{"formula": "bare Mo(110) surface", "case": "inhibitor layer of imidazole (bound by imidazole → C3H3N2* + ½ H2), 1.54 nm² cell, 0.7 molecules per nm²", "xc": "r2SCAN+rVV10", "mean surface-adsorbate C-Mo bond length [Å]": 2.34, "mean surface-adsorbate N-Mo bond length [Å]": 2.35, "mean charge of a molecule's largest adsorbed fragment from Bader analysis [e]": -0.78, "change in the cell's dipole moment from the uninhibited surface (positive if its positive end points outward) [e Å]": 0.70}